Formula & Symmetry & Theory & Result \\
\hline
Co$_4$CsCl$_8$ & P3 & r2SCAN+U+rVV10 & effective density of valence states at 300 K 7.4e+20 per cm³; distance to the next valence band of its spin 1.50 eV; distance to the valence top of the other spin 2.00 eV \\
Cr$_2$CoSe$_4$ & Fd$\bar{3}$m & r2SCAN & effective density of valence states at 300 K 2e+19 per cm³; distance to the next valence band of its spin 0.00 eV; distance to the valence top of the other spin 0.20 eV \\
CaFeVP$_4$O$_{14}$ & P1 & r2SCAN+U & effective density of valence states at 300 K 5.9e+20 per cm³; distance to the next valence band of its spin 0.21 eV; distance to the valence top of the other spin 1.73 eV \\
KEu(CO3)2 & C2/c & r2SCAN & effective density of valence states at 300 K 8e+19 per cm³; distance to the next valence band of its spin 0.05 eV; distance to the valence top of the other spin 0.30 eV \\
CsSn2MoF8 & P-1 & r2SCAN+U & effective density of valence states at 300 K 9.5e+19 per cm³; distance to the next valence band of its spin 0.15 eV; distance to the valence top of the other spin 0.15 eV \\
Zr$_2$AmAcO$_7$ & Imma & r2SCAN & effective density of valence states at 300 K 5e+20 per cm³; distance to the next valence band of its spin 0.09 eV; distance to the valence top of the other spin 2.02 eV \\
NpUBa$_2$O$_6$ & P$\bar{1}$ & r2SCAN+U & effective density of valence states at 300 K 5.3e+19 per cm³; distance to the next valence band of its spin 0.48 eV; distance to the valence top of the other spin 2.80 eV \\
Cs$_2$NaCmCl$_6$ & Fm$\bar{3}$m & r2SCAN+rVV10 & effective density of valence states at 300 K 4.3e+20 per cm³; distance to the next valence band of its spin 0.00 eV; distance to the valence top of the other spin 0.54 eV \\
CrIn$_2$LiF$_6$ & Fm$\bar{3}$m & r2SCAN+U & effective density of valence states at 300 K 8.5e+19 per cm³; distance to the next valence band of its spin 0.19 eV; distance to the valence top of the other spin 0.13 eV \\
CoMg$_{30}$CaO$_{32}$ & P4/mmm & r2SCAN+U & effective density of valence states at 300 K 1.6e+20 per cm³; distance to the next valence band of its spin 0.45 eV; distance to the valence top of the other spin 0.20 eV \\
LaBiOSe2 & P4/nmm & HSE06 + SOC & effective density of valence states at 300 K 4.4e+19 per cm³ \\
AgVS$_2$O$_8$ & C2/m & r2SCAN+U & effective density of valence states at 300 K 7.5e+19 per cm³; distance to the next valence band of its spin 0.30 eV; distance to the valence top of the other spin 0.40 eV \\
Na2YbWO4(PO4) & Ibca & r2SCAN & effective density of valence states at 300 K 1.3e+21 per cm³; distance to the next valence band of its spin 0.00 eV; distance to the valence top of the other spin 0.35 eV \\
FeMnKCl$_6$ & P312 & r2SCAN+U+rVV10 & effective density of valence states at 300 K 5e+20 per cm³; distance to the next valence band of its spin 0.00 eV; distance to the valence top of the other spin 0.92 eV \\
PaCo$_2$K$_2$O$_6$ & P1 & r2SCAN+U & effective density of valence states at 300 K 3.6e+20 per cm³; distance to the next valence band of its spin 0.15 eV; distance to the valence top of the other spin 0.40 eV \\
SnHfEuRaO$_6$ & F$\bar{4}$3m & r2SCAN & effective density of valence states at 300 K 3.6e+21 per cm³; distance to the next valence band of its spin 0.00 eV \\
CrMn$_2$Na$_2$O$_6$ & C2 & r2SCAN+U & effective density of valence states at 300 K 7e+20 per cm³; distance to the next valence band of its spin 1.49 eV; distance to the valence top of the other spin 0.44 eV \\
Co$_3$As$_2$O$_8$ & I$\bar{4}$ & r2SCAN+U & effective density of valence states at 300 K 1e+21 per cm³; distance to the next valence band of its spin 0.00 eV; distance to the valence top of the other spin 0.00 eV \\
Zn$_2$MnP$_2$O$_8$ & P$\bar{1}$ & r2SCAN+U & effective density of valence states at 300 K 3.4e+20 per cm³; distance to the next valence band of its spin 0.83 eV; distance to the valence top of the other spin 1.07 eV \\
MoO2 & Fm-3m & r2SCAN+U & effective density of valence states at 300 K 3.2e+20 per cm³; distance to the next valence band of its spin 0.80 eV; distance to the valence top of the other spin 0.72 eV \\
C10H12CuN6S2 & P21/c & r2SCAN+rVV10 & effective density of valence states at 300 K 2.1e+20 per cm³; distance to the next valence band of its spin 0.00 eV; distance to the valence top of the other spin 0.16 eV \\
MoZrCeO$_6$ & P4$_2$nm & r2SCAN+U & effective density of valence states at 300 K 3.6e+20 per cm³; distance to the next valence band of its spin 0.00 eV; distance to the valence top of the other spin 1.35 eV \\
Li$_4$MnV$_3$P$_4$O$_{16}$ & Pm & r2SCAN+U & effective density of valence states at 300 K 1.2e+21 per cm³; distance to the next valence band of its spin 0.00 eV; distance to the valence top of the other spin 0.01 eV \\
AgPuF₆ & R3̄ & r2SCAN & effective density of valence states at 300 K 8.8e+20 per cm³; distance to the next valence band of its spin 0.00 eV; distance to the valence top of the other spin 0.12 eV \\
OsRaF$_6$ & R$\bar{3}$m & r2SCAN & effective density of valence states at 300 K 1.6e+21 per cm³; distance to the valence top of the other spin 0.66 eV \\
Fr2Pu2O7 & C2/m & r2SCAN & effective density of valence states at 300 K 8.6e+19 per cm³; distance to the next valence band of its spin 0.51 eV; distance to the valence top of the other spin 0.65 eV \\
RbNa2Pu2O7 & Cmcm & r2SCAN & effective density of valence states at 300 K 3e+20 per cm³; distance to the next valence band of its spin 0.00 eV; distance to the valence top of the other spin 1.12 eV \\
UNp4S10 & I4/m & r2SCAN & effective density of valence states at 300 K 8.2e+20 per cm³; distance to the next valence band of its spin 0.00 eV; distance to the valence top of the other spin 0.74 eV \\
MnRb$_6$Cl$_8$ & Fm$\bar{3}$m & r2SCAN+U+rVV10 & effective density of valence states at 300 K 1.3e+21 per cm³; distance to the next valence band of its spin 0.00 eV; distance to the valence top of the other spin 0.92 eV \\
NiCl$_3$ & P312 & r2SCAN+U+rVV10 & effective density of valence states at 300 K 5.3e+20 per cm³; distance to the next valence band of its spin 0.00 eV; distance to the valence top of the other spin 0.06 eV \\
PaInMn$_2$O$_6$ & R3 & r2SCAN+U & effective density of valence states at 300 K 3.7e+20 per cm³; distance to the next valence band of its spin 0.08 eV; distance to the valence top of the other spin 0.10 eV \\
AuEuSrSb & F$\bar{4}$3m & r2SCAN+rVV10 & effective density of valence states at 300 K 5.6e+19 per cm³; distance to the next valence band of its spin 0.28 eV; distance to the valence top of the other spin 0.50 eV \\